With DFT-r2SCAN, we obtain for B on Si's site next to interstitial Na in α-quartz SiO2 [P3221] (charge 0) a Bader charge of one O atom 3.3 Å from the defect center of -1.64 e, a Bader charge of one Si atom 3.3 Å from the defect center of 3.26 e, a Bader charge of one O atom 3.5 Å from the defect center of -1.64 e, a Si Bader charge averaged over 2 atoms located 3.8 Å from the center of the defect of 3.25 e and a Bader charge of one Si atom 4.1 Å from the defect center of 3.25 e.